Computed values

DFT-r2SCAN predicts that ZnHfO3 (P6_3mc) has a calculated bandgap of 3.7 eV. DFT-r2SCAN predicts that WMoN4 (P63/mmc) has a calculated bandgap of 0.0 eV.